{"compound": "CH3O adlayer on Si-terminated NiSi2(111)", "system": "1.15 nm² surface supercell", "method": "rev-vdW-DF2", "remark": "not checked against measurements", "Ē_f per adsorbate (θ = 0.9 nm⁻², zero of energy: CH4(g), H2O(g), H2(g)) [eV]": -0.14, "Ē_f per adsorbate (θ = 2.6 nm⁻², zero of energy: CH4(g), H2O(g), H2(g)) [eV]": -0.13, "Ē_f per adsorbate (θ = 4.3 nm⁻², zero of energy: CH4(g), H2O(g), H2(g)) [eV]": -0.08, "Ē_f per adsorbate (θ = 6.1 nm⁻², zero of energy: CH4(g), H2O(g), H2(g)) [eV]": -0.03, "Ē_f per adsorbate (θ = 6.9 nm⁻², zero of energy: CH4(g), H2O(g), H2(g)) [eV]": 0.01, "Ē_f per adsorbate (θ = 7.8 nm⁻², zero of energy: CH4(g), H2O(g), H2(g)) [eV]": 0.04}
{"compound": "wurtzite Al0.75Sc0.25N containing 2.08 at.% indium relative to total cations", "system": "fully relaxed, single Al35Sc12InN48 SQS", "method": "r2SCAN+rVV10", "static relative permittivity εr normal to c at constant strain": 9.12, "clamped static relative permittivity along the c axis": 11.94}
{"compound": "amorphous InGaZnO4 (cooled at 3 K/ps)", "system": "O atom (bonded to 2 In and 2 Zn; 2.86 Å from the defect) at an O vacancy (charge 0; the missing O was bonded to 3 In and 1 Zn; nearest metals Zn at 1.7 Å, In at 1.8 Å, In at 2.6 Å, In at 3.1 Å and In at 3.3 Å)", "method": "HSE06 on r2SCAN geometries", "remark": "such values missed their lab check; a learned potential made the glass", "¹⁷O quadrupolar coupling constant C_Q [MHz]": 2.77}
{"compound": "neutral H atom interacting with a neutral S atom in vacuum", "system": "minimum-energy electronic state among those found", "method": "scalar-relativistic r2SCAN", "ΔE from the lowest to the next-lowest electronic configuration found at R = 0.05 Å [eV]": 0.68, "ΔE from the lowest to the next-lowest electronic configuration found at R = 0.07 Å [eV]": 0.98}
{"compound": "Langmuir–Hinshelwood step Al(CH3CH(CH2)CH3)2* + TiCl4* → Al(CH3CH(CH2)CH3)2Cl* + TiCl3* on the Al-terminated Al3Ti(110) slab", "method": "optB88-vdW//rev-vdW-DF2", "remark": "this method puts whole depositions too far uphill", "reaction energy at infinite separation of the adsorbed species [eV]": 0.33}
{"compound": "zincblende GaN with 41.7% Er cation substitution", "system": "fully relaxed, single Ga28Er20N48 SQS", "method": "r2SCAN+rVV10", "Q_Bader(Ga), mean [e]": 1.59, "Q_Bader(Er), mean [e]": 1.89, "Q_Bader(N), mean [e]": -1.72}
{"compound": "aqueous oxidation of the Ge-H bond of GeH(GeH3)2-H (a cluster model of germanium) by peracetic acid with HF", "system": "3 extra explicit H2O, preassociated etchant at 1 mol/L, concerted oxidation", "method": "LC-ωPBE-D3(BJ)/SMD//B3LYP-D4", "remark": "this method missed its lab check; B3LYP-D4 and ωB97M-V disagree, so the saddle may be misplaced; ωB97M-V's barriers for Ge and SiGe are far above those from measured etch rates", "largest free energy barrier at 25 °C measured from the reactants or any preceding minimum [kJ mol⁻¹]": 139.0, "log10 of the Eyring rate constant per bond (s⁻¹) at 25 °C and 1 M preassociated etchant": -11.6}
{"compound": "substitutional Sb at a lattice site 2.2 Å below the stepped Rh(211) surface", "method": "BEEF-vdW on rescaled rev-vdW-DF2 geometries", "remark": "the same calculation in rev-vdW-DF2 missed its lab check on pure metals", "formation energy of substitutional Sb at the Rh site relative to SbH3(g) − 3/2 H2(g) and Rh(s) [eV]": -2.06, "ΔE_seg (this site minus the equivalent site at 4.5 Å depth) [eV]": -0.38}
{"compound": "gaseous HNCO⁺", "system": "doublet, cation of: isocyanic acid", "method": "ωB97X-D3(BJ)", "Hirshfeld charge q(O) [e]": 0.11, "Hirshfeld charge q(C) [e]": 0.49, "Hirshfeld charge of the NH group [e]": 0.40, "spin population (Hirshfeld) of the oxygen atom": 0.26, "spin population (Hirshfeld) of the carbon atom": 0.02, "integrated spin density on the NH fragment (Hirshfeld partitioning)": 0.72}
{"compound": "cubic GaAs", "space_group": "F-43m", "system": "Ga-core 90° Shockley partial with Ga on the As site,, Burgers vector 1/6⟨112⟩, line along ⟨110⟩, glide plane (111), core structure: glide set, with the double-period reconstruction, one defect per 16.0 Å of line", "method": "r2SCAN", "remark": "not checked against measurements", "ε(+2/0) − E_VBM,bulk at the core [eV]": 0.30, "bulk defect level (+1/0) above Ev [eV]": 0.05, "bulk defect level (0/-1) above Ev [eV]": 0.21, "bulk defect level (-1/-2) above Ev [eV]": 0.52}
{"compound": "one Sc atom on free-standing monolayer 1H-NbS2 with one S vacancy in the upper face", "system": "where it lands from above", "method": "rev-vdW-DF2", "remark": "the same calculation in r2SCAN+rVV10 missed its lab check", "z coordinate relative to the sheet's mid-plane [Å]": 2.63}
{"compound": "O_S substitutional impurity in free-standing monolayer SnS with a puckered honeycomb lattice", "method": "rev-vdW-DF2", "remark": "one charge is never the lowest in HSE06 (negative U); such values missed their lab check", "(0/-1) level relative to the valence band maximum [eV]": 1.77, "(0/-1) level's depth below the conduction band minimum [eV]": -0.27, "ε(0/-1) − E_vac [eV]": -3.02}
{"compound": "slab model of the orthorhombic Pca21 HfO2 (110) surface (free-standing, 8 cation layers)", "system": "polar axis along c, in-plane lattice parameters relaxed, areas refer to the as-cut cell, clean surfaces", "method": "r2SCAN+rVV10", "remark": "not checked against measurements", "average bond length d_avg of surface O coordinated to 2 metal atoms [Å]": 2.00, "average Bader charge on surface O atoms bonded to 2 cations [e]": -1.26, "average bond length d_avg of surface O coordinated to 3 metal atoms [Å]": 2.10, "average Bader charge on surface O atoms bonded to 3 cations [e]": -1.31}
{"compound": "Si", "space_group": "Fd-3m", "system": "in tension along [210], other stresses relaxed", "method": "PBEsol", "remark": "the same calculation in r2SCAN missed its lab check", "tensile σ_ideal (first true-stress peak) [GPa]": 17.5}
{"compound": "Ge(100)-2×1 with both atoms of every dimer capped by a single H", "system": "reaction Ge-H* + Sn(NMe2)4 → Ge-Sn(NMe2)3* + HNMe2 (ligand exchange on a hydrogen-ended surface), surface cell area 1.28 nm²", "method": "transition-state theory on r2SCAN+rVV10", "remark": "not checked against measurements", "log10[k(100 °C)/s⁻¹], starting from the adsorbed state": 10.5, "log10[k(200 °C)/s⁻¹], starting from the adsorbed state": 11.0, "log10[k(300 °C)/s⁻¹], starting from the adsorbed state": 11.2, "log10[k(400 °C)/s⁻¹], starting from the adsorbed state": 11.4}
{"compound": "a-SiO2 slab with 4.1 surface OH per nm²", "system": "reaction O-H* + Ru(EtCp)(NC4H4) → O-Ru(EtCp)* + pyrrole (Ru(EtCp)(NC4H4) = (ethylcyclopentadienyl)(pyrrolyl)ruthenium) at a full inhibitor layer of acetic acid (bound by AcOH + OH* → C2H3O2* + H2O; 3.4 per nm²), less one molecule per cell,, surface cell area 1.45 nm², p = 10 Pa", "method": "transition-state theory on HSE06-D3(BJ)//r2SCAN+rVV10", "remark": "not checked against measurements; one patch of a glass that a learned potential made; the slab has a lower form; with estimated vibrations", "log10(net TOF / s⁻¹) at 150 °C, without competing reactions": -8.3, "log10(net TOF / s⁻¹) at 250 °C, without competing reactions": -7.1, "log10(net TOF / s⁻¹) at 350 °C, without competing reactions": -6.3}